Calculated properties

* ordered Sn0.5Ge0.5 (R-3m): LDA (remark: doubtful) mean Fermi speed 7.232 10⁵ m/s
* NbN (Fm-3m): PBE formation energy per atom -1.0 eV/atom; vs lab value: NbN (hexagonal): formation enthalpy -56.8 kcal/mol
* ordered VW0.5Mo0.5S4 (Pmm2), +1.5% (010) biaxial strain, out-of-plane dimension fixed: PBE+D3(BJ) (remark: doubtful) D(E) averaged from about 0.4 eV below to about 0.4 eV above EF 0.456 states/eV per atom
* Cu2FeSnS4 (copper iron tin sulfide) (Fmm2), +3% (001) biaxial strain, out-of-plane dimension fixed: PBE (remark: doubtful) strain-induced change in total energy 15.42 meV atom⁻¹
* Ba2HfRuO6 (Fm-3m): HSE06 total magnetic moment per atom 0.2 μ_B/atom
* laffittite (AgHgAsS3): LDA formation energy per atom -0.2 eV/atom
* ordered ZnSe0.25Te0.75 (I-42m): PBEsol V/N 26 Å³ per atom
* spinel cadmium indium oxide (Fd-3m), [110] axis strained uniaxially by +1.5%: PBE strain-induced change in total energy 1.184 meV atom⁻¹, uniaxial tensile stress (negative in compression) 1.843 GPa
* Sc5InN6 (C2/m): RPBE orientationally averaged effective hole mass (harmonic average) 0.402 m0
* ordered Hg0.125Zn0.875Se0.125Te0.875 (Pm), [001] axis strained uniaxially by -1%: r2SCAN V/N 28 Å³ per atom
* Hf2TaNbN4 (P-6m2): WC (remark: doubtful: it includes the strain energy of another functional's geometry) formation energy per atom -1.5 eV/atom
* Ti2Pt2S7Se (Cm): PBEsol (remark: doubtful: the gap is so narrow that the bands may be inverted) orientationally averaged effective hole mass (harmonic average) 1.402 m0
* InCl (Cmcm): PBEsol lowest optical-branch frequency at the BZ center (negative for an imaginary mode) 24.16 1/cm
* 4H-germanium, biaxially strained by -2.4% in the (0001) plane: GFN1-xTB (tight binding) strain-induced change in total energy 13.09 meV atom⁻¹, direction-averaged in-plane stress σip (positive for tension) -3.680 GPa
* Ti2Ag (I4/mmm), +3% uniaxial strain along [110], other dimensions held: EAM (force field) strain-induced change in total energy 5.557 meV atom⁻¹, uniaxial tensile stress (negative in compression) 3.232 GPa
* Pd3Cd3As2 (Pm), on the lattice of Pd3Cd3Sb2: PBE DOS at EF 0.501 states/eV per atom